First-principles data

| Formula | Symmetry | Case | Functional | Calculated largest spacing between adjacent energy levels near the Fermi level [eV] | Calculated gap between the highest occupied and lowest unoccupied levels [eV] |
|---|---|---|---|---|---|
| InGa2P3 | Pm | Se substituting for P (site 6 of 6), 1 in 12 | r²SCAN | 1.304 | 0.000 |